Calculated properties

* ordered Sn₀.₅Ge₂.₅N₄ [R-3m, #166]: PET-OMat-S+D3(BJ) (machine-learned potential) formation energy -0.07 eV/atom